Calculations on Si solutes at the coherent Σ3 (112) twin, tilt axis [1-10], in bcc Mo (solute coverage of 1.37 nm⁻²) with RPBE (remark: the same calculation in r2SCAN missed its lab check) yield a most negative segregation energy among the sites, from the most stable site in bulk Mo (negative = attractive) of -0.18 eV.